single Ni impurity atom in glassy SiOₓ with x = 1.5, charge state 0, averaged over cells by r2SCAN meta-GGA (remark: the glass is a bond-switching model) => M_tot at the migration TS 0.0 Bohr magnetons, closest-atom distance from Ni in the transition-state configuration for migration 1.96 angstrom, E_strain(TS) of the amorphous host, migration 1.25 eV
bond scission of adsorbed CH₃CH₂CH₂CH₃ that gives CH₃CH₂CH₂CH₂* and H* on iridium (100) by optB88-vdW//rev-vdW-DF2 (remark: not checked against measurements) => reaction energy relative to isolated adsorbed species, without coadsorbate interactions -0.29 eV
amorphous Ga2O3, Ga atom (bonded to 4 O at 1.84 to 1.87 Å) (the higher in coupling of 2 such), defect-free, quenched sample 5 by r²SCAN with semicore states (remark: such values missed their lab check; a learned potential made the glass) => nuclear quadrupole coupling constant C_Q of ⁷¹Ga 16.6 MHz
4H-SiC, Sc_Si–Mg_Si complex, 4H polytype, charge 0, spin 3/2, on the hexagonal site of Si and the quasi-cubic site of Si, about Cs symmetry, nucleus: C with 3 Si at 1.85 to 1.86 Å and 1 Mg at 2.11 Å, 3.29 Å from the atom with the most spin, mean of 2 alike by r²SCAN on HSE06 geometries (remark: the ground state is unsure; in a test radical the isotropic part was over 25% off the all-electron value) => isotropic ¹³C hyperfine coupling constant 18.5 MHz, ¹³C anisotropic hyperfine parameter b (A∥ = a + 2b) 12.0 MHz
hydroxyl-covered anatase TiO₂(001) with a terminal OH density of 4.7 × 10¹⁴ cm⁻², C atom (in C4H9O; bonded to O and 3 C) of the adsorbed product of the step OH* + tBuOH → OtBu* + H2O, θ = 0.78 nm⁻² by PBEsol ΔSCF on r²SCAN+rVV10 geometries (remark: not checked against measurements; the real surface's full reconstruction is left out; the product may have lower forms) => core-level C 1s binding-energy shift (relative to C bonded to O and 3 C in gaseous tBuOH) -0.45 eV
wurtzite ZnO (P6₃mc), Vac_O–S_O complex, charge +1, spin 1/2, about Cs symmetry, nucleus: Zn with 3 O at 1.93 to 1.94 Å, 3.07 Å from the atom with the most spin, mean of 2 alike by DD-PBE0 on HSE06 geometries (remark: this charge is never the stable one; the isotropic part lacks core polarization) => isotropic hyperfine coupling constant of ⁶⁷Zn 78.1 MHz, axial hyperfine parameter b(⁶⁷Zn) (where A∥ = a + 2b) 6.48 MHz
interstitial H inside the layer in free-standing monolayer GaS by r²SCAN+rVV10 (remark: one charge is never the lowest in HSE06 (negative U); such values missed their lab check) => (+/0) level relative to the valence band maximum 1.74 eV, donor ionization energy (+/0) 1.07 eV, defect level ε(+1/0) with respect to the vacuum level -4.76 eV, acceptor ionization energy (0/-) 1.41 eV, (0/-) level's depth below the conduction band minimum 1.39 eV, defect level ε(0/-1) with respect to the vacuum level -5.08 eV
amorphous In-Ga-Zn oxide (In:Ga:Zn = 1:2:1), O atom (neighbours Ga at 1.87 Å (which has 4 O), Ga at 1.92 Å (3 O), Zn at 2.02 Å (4 O), In at 2.31 Å (6 O); 3.04 Å from the defect) at interstitial H (charge -1; as H on metal; nearest metals Ga at 1.5 Å, Zn at 2.3 Å, Ga at 3.1 Å, Ga at 3.2 Å and Ga at 3.2 Å) by HSE06 on r²SCAN geometries (remark: such values missed their lab check; a learned potential made the glass; usually not the lowest form at this charge) => ¹⁷O C_Q 2.33 MHz, asymmetry ηQ of the quadrupole coupling tensor 0.14
wurtzite AlN (P63mc), Li on Al's site next to S on N's site, charge +2, spin 3/2, about C3v symmetry, nucleus: Al with 3 N at 1.85 to 1.86 Å and 1 S at 2.27 Å, 3.21 Å from the atom with the most spin, mean of 3 alike by HSE06 hybrid DFT (remark: the ground state is unsure; the isotropic part lacks core polarization) => isotropic ²⁷Al HFCC 0.69 MHz, axial part b of the aluminum-27 hyperfine interaction (A∥ = A_iso + 2b) 0.56 MHz
w-Al₀.₇₅Sc₀.₂₅N with 6.25% Hf and 2.08% compensating vacancies on the cation sublattice, (0001) thin film, in-plane biaxial strain -2%, one Al₃₂Sc₁₂Hf₃N₄₈ quasirandom supercell, homogeneous ferroelectric switching along the path through the planar h-BN-like configuration by DFT-LDA (remark: not checked against measurements) => polarization switching barrier 274.6 meV per formula unit, energy offset of the reversed-polarization state from the starting state, without dopant migration 9.1 meV per formula unit, half of the polarisation reversal 2P_s along the c-axis 114.5 μC/cm2
bare Cu(111), N atom (bonded to C and W) of intact adsorbed W(NtBu)2(NMe2)2, coverage 0.67 per nm² by r²SCAN+rVV10 => r(N-C) 1.44 angstrom, r(N-W) 1.76 angstrom, height along the surface normal, measured from the adsorbate-free slab's topmost heavy atom 4.4 angstrom
MoP (P6̄m2), WC-type phase, under pure shear stress on (0001) along [11̄00] by RPBE => true stress in shear at 1.4% strain 2.25 GPa, true stress in shear at 3.5% strain 5.56 GPa, true stress in shear at 7% strain 10.8 GPa, true stress in shear at 10.5% strain 15.2 GPa, true stress in shear at 14% strain 18.4 GPa, true stress in shear at 17.5% strain 19.8 GPa